{"formula": "hexagonal Po2Se", "sg": "P6_3mc", "xc": "r2SCAN+rVV10", "calculated E_gap [eV]": 0.59}
{"formula": "monoclinic MgAs2", "sg": "P2_1/c", "xc": "hybrid DFT (HSE06)", "calculated E_gap [eV]": 1.08}
{"formula": "trigonal KBaYBr6", "sg": "P-31c", "xc": "hybrid DFT (HSE06)", "calculated E_gap [eV]": 5.49}
{"formula": "tetragonal YSc3Ga4", "sg": "P4/mmm", "xc": "DFT (r2SCAN)", "calculated E_gap [eV]": 0.00}
{"formula": "monoclinic CuTe2Cl", "sg": "P2_1/c", "expt.": "optical gap = 1.2 eV (single crystal, 298 K, spectral reflectance)", "xc": "hybrid DFT (HSE06)", "calculated E_gap [eV]": 1.20}
{"formula": "monoclinic Ga2TeSeS", "sg": "Cc", "xc": "hybrid DFT (HSE06)", "calculated E_gap [eV]": 1.35}
{"formula": "tetragonal C8H16Cu4I4S4", "sg": "P4/n", "xc": "hybrid DFT (HSE06)", "calculated E_gap [eV]": 2.62}
{"formula": "triclinic C7H10FO7PS", "sg": "P-1", "xc": "r2SCAN+rVV10", "calculated E_gap [eV]": 4.60}
{"formula": "monoclinic C12H14N2O6S", "sg": "C2/c", "xc": "hybrid DFT (HSE06)", "calculated E_gap [eV]": 4.91}
{"formula": "NaBa3Sm3Si6O20", "sg": "Ama2", "xc": "hybrid DFT (HSE06)", "remark": "4f levels left out", "calculated E_gap [eV]": 6.36}
{"formula": "hexagonal Cu7P12S9Cl7", "sg": "P6_3mc", "xc": "hybrid DFT (HSE06)", "calculated E_gap [eV]": 2.69}
{"formula": "triclinic CrNb2Te2Se4", "sg": "P1", "xc": "hybrid DFT (HSE06)", "calculated E_gap [eV]": 0.00}